Calculated properties

Q: What does optB86b-vdW give for a (0001)-oriented surface of Rb3Bi intermetallic (P63/mmc) (17.4 Å thin film)?
A: The computed band-gap energy is 0.00 eV.

Task: estimate the PBEsol result for CdAg (P-6m2).
Answer: computed band-gap energy 0.00 eV
As measured, CdAg (Pm-3m) has a band gap of 0 eV (metallic, no gap).

Q: What does PBE+D3(BJ) give for the (100) surface of α-cristobalite SiO2 (P41212) (5.1 Å film)?
A: The surface energy is 1.04 J m⁻².
When SiO2 (amorphous, fused silica) is measured, the mean surface energy is 0.3 J/m² (approximate, solid-vapour).

Q: What does WC give for the (110) surface of PdSn4 (Ccce) (11.2 Å film)?
A: The electronic density of states near the Fermi level (within about 0.2 eV) is 0.395 states/eV per atom.

Task: estimate the PBEsol result for a neutral oxygen interstitial in calcium hafnium arsenide (CaHfAs2) (R-3m) (biaxially strained by -0.5% in the (0001) plane ({111} in cubic notation), cell of 28 atoms).
Answer: electronic density of states near the Fermi level (within about 0.4 eV) 0.195 states/eV per atom

Q: What does PBEsol give for the (010) surface of WMo2 (Cmmm) (6.6 Å film)?
A: The workfunction is 5.12 eV.

Task: estimate the PBEsol result for Cu3Sn intermetallic (P63/mmc).
Answer: unit-cell parameter a 5.478 Å and lattice parameter c 4.256 Å

Q: What does PBEsol give for Ba2Ca5 intermetallic (C2/m)?
A: The unit-cell parameter a is 13.22 Å, the b-axis length is 3.980 Å, the lattice parameter c is 12.08 Å, the density is 2.495 g cm⁻³, the mean nearest-neighbour (NN) spacing is 3.863 Å and the angle β between the conventional lattice vectors a and c is 95.97 °.

Q: What does PBE give for a (10-10)-oriented surface of CoCu intermetallic (P63/mmc) (8.6 Å thin film)?
A: The magnetic moment per atom is 0.86 μB per atom.

Q: What does HSE06@PBE give for hafnium tin oxide (HfSnO4) (P-421m)?
A: The computed band-gap energy is 4.42 eV.

Q: What does mBJ give for a nitrogen substitutional on oxygen (site 1 of 2) in GeSiO4 (C2221) (doped with 12.5% nitrogen) (remark: doubtful)?
A: The computed max. energy gap near EF is 4.951 eV.

Q: What does LDA give for the (001) surface of InGaBi2 (P-4m2) (9.5 Å film)?
A: The mean nearest-neighbour (NN) spacing is 2.939 Å, the extent of the slab's atomic coordinates along the surface normal is 8.394 Å and the shortest nearest-neighbor distance is 2.917 Å.

Q: What does PBEsol give for a (010)-oriented surface of lithium ruthenium antimonide (Li2RuSb2) (Cmcm) (21.0 Å thin film)?
A: The mean nearest-neighbour (NN) spacing is 2.724 Å, the extent of the slab's atomic coordinates along the surface normal is 18.78 Å and the shortest nearest-neighbor distance is 2.437 Å.

Task: estimate the PBE result for the (11-20) surface of In2GaAl2P5 (R3m) (6.0 Å film).
Answer: mean nearest-neighbour (NN) spacing 2.396 Å, extent of the slab's atomic coordinates along the surface normal 4.688 Å and shortest nearest-neighbor distance 2.328 Å

Q: What does PBE give for a (001)-oriented surface of face-centered cubic Pt (11.9 Å thin film)?
A: The surface energy is 1.88 J m⁻².
Experiment gives Pt (Fm-3m) a mean surface energy of 2.28 J/m² (at the melting point).

Task: estimate the GFN1-xTB (tight binding) result for indium gallium arsenide (InGa2As3) (Cm).
Answer: bulk elastic modulus 61 GPa